At the r2SCAN ΔSCF on r2SCAN+rVV10 geometries level, a Si atom (in H3O3Si; bonded to 2 H and O, and to O of the surface) of the adsorbed product of the step O-SiH3* + O3 → O-SiH2(OOOH)* (earlier: SiH3(NiPr2) binds at O-H and loses NiPr2 as HNiPr2) on OH-terminated α-cristobalite SiO$_{2}$(101) bearing 4.9 single Si–OH groups per square nanometer (surface coverage 0.61 nm⁻²) (remark: not checked against measurements; the product may have lower forms) shows a Si 2p3/2 binding energy shift relative to Si bonded to 3 H and N in gas-phase SiH$_{3}$(NiPr$_{2}$) of 1.41 eV, an initial-state part of the Si 2p3/2 shift (relative to Si bonded to 3 H and N in gaseous SiH3(NiPr2)) of 1.69 eV and a final-state (screening) part of the Si 2p3/2 shift (relative to Si bonded to 3 H and N in gaseous SiH3(NiPr2)) of -0.28 eV.
According to PBEsol ΔSCF on r2SCAN+rVV10 geometries, a Si atom (in Cl2HSi; bonded to H and 2 Cl, and to O of the surface) of the adsorbed product of the step O-H* + SiHCl3 → O-SiHCl2* + HCl on hydroxylated alpha-phase Al$_{2}$O$_{3}$ (0001) with 15.3 × 10¹⁴ bridging OH groups per cm² (surface coverage 0.73 nm⁻²) (remark: not checked against measurements; the product may have lower forms) has a Si 2p3/2 core-level binding energy shift ΔE$_{B}$ referenced to Si coordinated by H and 3 Cl in the free SiHCl$_{3}$ molecule of -2.79 eV.
At the PBEsol ΔSCF on r2SCAN+rVV10 geometries level, a Si atom (in C2H7OSi; bonded to O and 2 C, and to O of the surface) of the adsorbed product of the step O-SiMe2(NMe2)* + H2O → O-SiMe2(OH)* + HNMe2 (earlier: SiMe2(NMe2)2 binds at O-H and loses NMe2 as HNMe2) on hydroxylated monoclinic HfO2(-111), with 2.3 terminal OH and 2.3 bridging OH per nm² (coverage 0.76 per nm²) (remark: not checked against measurements; the product may have lower forms) shows a ΔBE(Si 2p3/2) relative to Si bound to 2 N and 2 C in BDMADMS vapor of 0.59 eV.
According to r2SCAN ΔSCF on r2SCAN+rVV10 geometries, a Si atom (in CH3Cl2Si; bonded to C and 2 Cl, and to Ir of the surface) of reacted SiMeCl3 (split into CH3Cl2Si (on Ir) and Cl (on Ir)) on pristine iridium (111) substrate (surface coverage 0.98 nm⁻²) (remark: not checked against measurements; other products may be lower) has a core-level Si 2p3/2 binding-energy shift (relative to Si bonded to C and 3 Cl in gaseous SiMeCl3, after adding the adsorbate-free surface's work function) of -2.89 eV, an initial-state part of the Si 2p3/2 shift (relative to Si bonded to C and 3 Cl in gaseous SiMeCl3, after adding the adsorbate-free surface's work function) of -0.27 eV and a final-state (screening) part of the Si 2p3/2 shift (relative to Si bonded to C and 3 Cl in gaseous SiMeCl3, after adding the adsorbate-free surface's work function) of -2.62 eV.